Simulation summary

GFN1-xTB (tight binding) gives PbGeSi$_{4}$N$_{8}$ in I$\bar{4}$ (+3% shear strain between [100] and [001]) (remark: doubtful) a harmonic average of the effective mass of holes over crystal directions of 1.956 mₑ.
HSE predicts that RbMgAuTe$_{2}$ in I$\bar{4}$m2 (remark: doubtful) has a harmonic average of the effective mass of holes over crystal directions of 0.747 mₑ.
GGA-PBEsol predicts that ordered Si$_{0.5}$Sn$_{0.5}$ in I$\bar{4}$ has a harmonic average of the effective mass of holes over crystal directions of 0.105 mₑ, a G$_{VRH}$ of 38.23 GPa, a VRH-averaged elastic modulus E of 95.33 GPa, a single-crystal elastic constant C11 of 106.3 GPa and a single-crystal elastic constant C12 of 37.53 GPa.
rVV10 gives C$_{28}$H$_{14}$O$_{6}$ in P2$_{1}$/c (at 2 GPa) (remark: doubtful: the cell isn't fully relaxed) a harmonic average of the effective mass of holes over crystal directions of 2.157 mₑ.
r²SCAN predicts that MgAg$_{2}$HfSe$_{4}$ in I$\bar{4}$ has a harmonic average of the effective mass of holes over crystal directions of 1.169 mₑ, a G$_{VRH}$ of 10.61 GPa, a VRH-averaged elastic modulus E of 29.70 GPa, a single-crystal elastic constant C11 of 59.77 GPa and a single-crystal elastic constant C12 of 43.60 GPa.
r²SCAN predicts that Ga7NP6 in I-4m2 has a harmonic average of the effective mass of holes over crystal directions of 0.240 mₑ.
r²SCAN predicts that M'-type yttrium orthotantalate (+1.2% shear strain between [010] and [001]) has a harmonic average of the effective mass of holes over crystal directions of 1.895 mₑ, an E$_{strain}$ of 0.365 meV/atom and a shear stress τ of 0.795 GPa.
rVV10 predicts that C$_{10}$H$_{4}$N$_{2}$S$_{2}$ in P2$_{1}$/c (+3% biaxial strain in the (010) plane, other dimensions held) has a harmonic average of the effective mass of holes over crystal directions of 2.922 mₑ.
GGA-PBEsol predicts that Ga$_{2}$AlP$_{3}$ in Cm (at 2 GPa) has a harmonic average of the effective mass of holes over crystal directions of 0.316 mₑ.
vdW-DF2 predicts that BaLa2O4 in Cmcm (-0.75% uniaxial strain along [100]) has a harmonic average of the effective mass of holes over crystal directions of 1.849 mₑ.
PBEsol+D3 predicts that C$_{9}$H$_{6}$FNO$_{3}$Se in P$\bar{1}$ has a harmonic average of the effective mass of holes over crystal directions of 2.501 mₑ.
LDA predicts that Si$_{2}$H$_{7}$N$_{3}$O$_{2}$ in P$\bar{1}$ (remark: doubtful) has a harmonic average of the effective mass of holes over crystal directions of 7.439 mₑ.